Q: What does GGA-PBEsol give for trigonal MoSiC2 (space group P3m1)?
A: The average volume per atom is 11.5 Å³/atom.

Task: estimate the GGA-PBE result for a tetragonal AgCoAl(110) slab (space group I4mm) (10.2 Å film).
Answer: workfunction 4.42 eV

Q: What does LDA give for a 2D slab of monoclinic BiSbTe3 (space group P2/m) (2 layers)?
A: The calculated min. direct gap is 0.459 eV.

Q: What does HSE06@PBE give for rock-salt CdS?
A: The calculated widest gap in the density of states around EF is 1.115 eV and the calculated E_LUMO − E_HOMO is 1.115 eV.
Experimentally, CdS (P63mc) has a band gap of 2.42 eV (bulk).

Q: What does PW91 give for tetragonal LiAlO2 (space group P41212)?
A: The calculated band gap is 4.77 eV.

Q: What does optB88-vdW give for the H_i^{×} defect in tetragonal Ba2TiNbO6 (space group P4/mmm) (30-atom cell)?
A: The electronic density of states near the Fermi level (within about 0.4 eV) is 0.244 states/eV per atom.

Task: estimate the GGA-PBE result for the Li_Cu defect in orthorhombic W2CuAl5 (space group Cmmm) (under +1.6% of biaxial strain in the (110) plane, 1 in 4).
Answer: ΔE_sub 0.21 eV

Q: What does GGA-PBEsol give for the O_F defect (site 3 of 3) in rhombohedral Ba2HF3 (space group R3m) (1 in 12)?
A: The total magnetic moment per cell is 1 μB and the largest local spin magnetic moment μ_spin is 0.439 μB.

Task: estimate the r²SCAN result for orthorhombic Zn3Se2S (space group Imm2).
Answer: formation energy referenced to the F-43m phases of ZnSe and ZnS 6.025 meV per atom

Task: estimate the PBE+rVV10L result for the Fe_Co defect (next to 6 Si and 2 Zr) in orthorhombic Zr3Co2Ni2Si5 (space group Pmm2) (1 in 4) (remark: doubtful: it includes the strain energy of another functional's geometry).
Answer: ΔE_sub 0.38 eV

Q: What does MEAM (force field) give for a Pt2Mo-type VNi2(001) slab (3.8 Å film)?
A: The surface formation energy is 2.44 J/m2.

Q: What does LDA give for a B3 AlP(110) slab (9.7 Å film)?
A: The CBM depth below vacuum is 4.94 eV.